RPBE//r²SCAN+rVV10 predicts that the etch step (*Si)2(*SiH)SiBr + HF(g) → (*Si)2SiBrF + *SiH2 (HF breaking the Si-Si dimer bond) on Si(100)-(2×1), with one H on each dimer atom (1.18 nm² cell) (remark: r2SCAN+rVV10 missed its lab check on barriers) has an activation barrier (from the adsorbed state) of 1.81 eV, a transition-state energy (relative to the separated reactants) of 1.81 eV and a reverse barrier of 2.34 eV.
HSE06-D3(BJ)//r²SCAN+rVV10 gives the etch step (*O)3SiF + NH3(g) → (*O)2SiF(NH2) + *OH (NH3 breaking the Si-O back bond) on α-cristobalite SiO2(101) with 4.9 single silanols per nm² (1.63 nm² cell) (remark: r2SCAN+rVV10 missed its lab check on barriers; a higher saddle may lie on the way) an activation barrier (from the adsorbed state) of 1.83 eV, a transition-state energy (relative to the separated reactants) of 1.04 eV and a reverse barrier of 0.73 eV.